First-principles data

compound & space group & case & functional & result \\
\hline
Al5PtIn & P4/mmm & - & LDA & E_f -0.3 eV/atom \\
PdYP & P6_3/mmc & (0001) biaxial strain, ε = +2% & OFR2 & strain-induced change in total energy 10.73 meV per atom; direction-averaged in-plane stress σip (positive for tension) 4.898 GPa \\
Au2Ga2S3Se & C2 & - & GAM & hole effective mass (harmonic mean over directions) 1.079 m_e; GH 14.93 GPa; VRH-averaged elastic modulus E 36.80 GPa; Poisson's ratio νH in the Hill approximation 0.232; aggregate compressional wave velocity VP 2.693 km s⁻¹; polycrystalline transverse sound velocity 1.591 km s⁻¹ \\
ordered ZnS0.25Se0.75 & I-42m & under uniaxial strain of -1% in the [001] direction & r²SCAN & average Poisson strain 0.374 % \\